First-principles data

Calculations on CdIn2GeO6 in P-6m2 (on the lattice of ZnIn2GeO6) with DFT (PBEsol) yield a D(E) averaged from about 0.2 eV below to about 0.2 eV above EF of 0.093 states/eV per atom.